At the LAK level, Sn$_2$GeSi (P3m1, No. 156) (+3% uniaxial strain along [0001]) shows a density of states within about 0.2 eV of the Fermi level of 0.209 states/eV per atom and a mean Fermi velocity of 4.717 10⁵ m/s. According to WC, TiWCN (R3m, No. 160) has a density of states within about 0.2 eV of the Fermi level of 0.341 states/eV per atom and a mean Fermi velocity of 6.175 10⁵ m/s.